Simulation summary

LiO$_{4}$Rb$_{2}$V (Cmc2$_{1}$, #36) was studied in r2SCAN+rVV10, where its magnetization M equals 0.0 μB/atom.

Within DFT (r2SCAN), BCrRe (Cmc2$_{1}$, #36) is found to have a magnetization M of 0.1 μB/atom.

Gd$_{2}$HgSe$_{4}$ (I$\bar{4}$2d, #122) was studied in DFT (r2SCAN), where its magnetization M equals 0.0 μB/atom.

Within DFT (r2SCAN), Li3Ge (Fm-3m) is found to have a magnetization M of 0.0 μB/atom.

Within DFT (r2SCAN), AgBa$_{2}$O$_{6}$Te (I4/mmm, #139) is found to have a magnetization M of 0.0 μB/atom.

NiO$_{2}$Ra (Cmcm, #63) was studied in r2SCAN+U, where its magnetization M equals 0.0 μB/atom.

elpasolite F$_{6}$HoKRb$_{2}$ (Fm$\bar{3}$m, #225) was studied in DFT (r2SCAN) (remark: 4f moments left out), where its magnetization M equals 0.0 μB/atom.

Within HSE06+D3, BrCNO (Cmc2$_{1}$, #36) is found to have a magnetization M of 0.0 μB/atom.